{"compound": "YbKBr3", "space_group": "No. 8", "method": "r2SCAN+rVV10", "ΔHf [eV/atom]": -2.05}
{"compound": "BiYF6", "space_group": "No. 225", "method": "r2SCAN", "ΔHf [eV/atom]": -3.43}